Calculated properties

We ran a mean-field microkinetic model on rev-vdW-DF2 (worse than guessing on published processes) on thermal atomic layer deposition of molybdenum on Mo(321) from Mo(ethylbenzene)2 with NH3 as the co-reactant (doses: 10 Pa for 2 s then 100 Pa for 10 s, with 5 s purges, PhEt: ethylbenzene) (remark: this model missed its lab check; every site acts as a step edge in the model; the precursor already loosens a ligand as it lands; the model has no sink for the precursor's carbon, so any that stays limits growth; saturation is unsure, as dense layers rebuild the surface; no growth of Mo, with solid MoC favoured; that may be false, as this functional puts deposition too far uphill) and found that its net growth per cycle of molybdenum at a deposition temperature of 200 °C is 0.00 atoms/nm².

When the thermal ALD cycle MoO2Cl2 → purge → SiH3Cl → purge for MoSi2 on Si-terminated MoSi2(112) of the tetragonal phase (doses: 10 Pa for 2 s then 100 Pa for 10 s, with 5 s purges) is calculated with a mean-field microkinetic model on r²SCAN+rVV10//rev-vdW-DF2 (worse than guessing on published processes) (remark: this model missed its lab check; some by-products' volatility is assumed; saturation is unsure, as dense layers rebuild the surface; no growth of MoSi2, with solid SiO2 favoured; that may be false, as this functional puts deposition too far uphill), the net growth per cycle of molybdenum at a deposition temperature of 100 °C is 0.014 atoms/nm² and the net growth per cycle of silicon at a deposition temperature of 100 °C is 0.00 atoms/nm².